Computed values

hydroxylated m-HfO$_{2}$(-111) (2.3 terminal OH/nm², 2.3 bridging OH/nm²), reaction O-H* + HfCl4 → O-HfCl3* + HCl at a full inhibitor layer of (dimethylamino)trimethylsilane (bound by SiMe3(NMe2) + H* → SiC3H9* + C2H7N; 3.1 per nm²), less one molecule per cell,, 1.31 nm² cell; ωB97M-V//r²SCAN+rVV10 (remark: not checked against measurements; from a constrained structure, not a true saddle; the reference layer relaxed to a lower form); saddle-point energy relative to the isolated reactants -1.20 eV; activation energy from the adsorbed state 1.55 eV; inhibitor-induced shift in transition-state energy (inhibited minus uninhibited surface, each at its best site) 1.40 eV
clean Ru(0001) surface, reaction HfCp2Me2 → C12H15Hf* + H* (by C-H scission; HfCp2Me2 = bis(cyclopentadienyl)dimethylhafnium) at a full inhibitor layer of butanal (bound by butanal → C4H7O* + ½ H2; 3.8 per nm²), 1.57 nm² cell; optB88-vdW//r²SCAN+rVV10 (remark: not checked against measurements; the inhibitors move aside, over an unknown barrier); saddle-point energy relative to the isolated reactants 1.05 eV; activation energy from the adsorbed state 1.92 eV; inhibitor-induced shift in transition-state energy (inhibited minus uninhibited surface, each at its best site) 2.02 eV; reaction energy from the separated reactants to the adsorbed products -0.05 eV
amorphous SiO$_{2}$ surface with an OH density of 4.1 nm⁻², reaction O-[C3H9Si]* + Ni(dmap)2 → O-Ni(dmap)* + [C3H9Si]dmap (Ni(dmap)2 = bis(1-dimethylamino-2-propoxo)nickel) at a full inhibitor layer of (dimethylamino)trimethylsilane (bound by SiMe3(NMe2) + H* → SiC3H9* + C2H7N; 2.8 per nm²), 1.45 nm² cell; r²SCAN+rVV10 (remark: not checked against measurements; a higher saddle may lie on the way; one patch of a glass that a learned potential made; the slab has a lower form); saddle-point energy relative to the isolated reactants 2.03 eV
clean Cu(100) surface, reaction [C4H9S]* + Hf(NMe2)4 → NMe2* + [C4H9S]Hf(NMe2)3 (Hf(NMe2)4 = tetrakis(dimethylamido)hafnium) at a full inhibitor layer of butanethiol (bound by BuSH → C4H9S* + ½ H2; 5.9 per nm²), less one molecule per cell,, 1.01 nm² cell; rev-vdW-DF2//r²SCAN+rVV10 (remark: not checked against measurements; a surface atom is drawn up, over an unknown barrier; an inhibitor lifts off the surface, over an unknown barrier; from a constrained structure, not a true saddle; the reference layer relaxed to a lower form); saddle-point energy relative to the isolated reactants 2.12 eV; activation energy from the adsorbed state 2.73 eV
tungsten (110) surface with an ordered (2×1) oxygen adlayer in three-fold hollows at half-monolayer coverage, reaction [C6H6N]* + MoO2Cl2 → Cl* + [C6H6N]MoO2Cl at a full inhibitor layer of aniline (bound by aniline → C6H6N* + ½ H2; 3.5 per nm²), 1.70 nm² cell; r²SCAN+rVV10 (remark: not checked against measurements; an unconfirmed saddle); saddle-point energy relative to the isolated reactants 0.99 eV; activation energy from the adsorbed state 1.41 eV
clean (100)-oriented TiN surface, reaction CCTBA → Co2(CO)5(C6H10)* + CO* (CCTBA = dicobalt hexacarbonyl tert-butylacetylene) at a full inhibitor layer of butanethiol (bound by BuSH → C4H9S* + ½ H2; 5.6 per nm²), less one molecule per cell,, 1.78 nm² cell; r²SCAN+rVV10 (remark: not checked against measurements; from a constrained structure, not a true saddle; the reference layer relaxed to a lower form); saddle-point energy relative to the isolated reactants 4.27 eV; inhibitor-induced shift in transition-state energy (inhibited minus uninhibited surface, each at its best site) 6.25 eV